Simulation summary

Within HISS, hexagonal Zr$_3$Nb$_2$MoN$_6$ (P$\bar{6}$m2, no. 187) is found to have a density of states within about 0.4 eV of the Fermi energy of 0.339 states/eV per atom.